Calculated properties

HISS predicts that F_i point defect near the interface of a-Al2O3 on a-InGaZn4O7 (host: amorphous InGaZn4O7, depth from interface 1: 7.0 Å, coordination at charge +1: 1 In + 1 Zn, at charge -1: 1 In + 1 Zn) (remark: one site in one model; a metastable level in HSE06; involves a charge at which the stack's own anions bond to each other; the same calculation in HSE06 missed its lab check) has a (+1/0) charge transition level above the a-InGaZn4O7 VBM of 2.23 eV.
HSE06 predicts that Zn on Hf's site near the interface of amorphous HfO2 on amorphous InGaZn4O7 (1.0 Å into the amorphous HfO2 from interface 2, at a site bonded to 7 O) (remark: one site in one model; a metastable level; includes a wider rearrangement of the stack; involves a charge at which the stack's own anions bond to each other; not converged with the cell's size; this method missed its lab check) has a (+2/+1) charge transition level above the a-InGaZn4O7 VBM of 1.75 eV, an EC − Et (+2/+1, a-InGaZn4O7) of 0.73 eV, a (+2/+1) charge transition level above the a-HfO2 VBM of 1.74 eV and an EC − Et (+2/+1, a-HfO2) of 3.82 eV.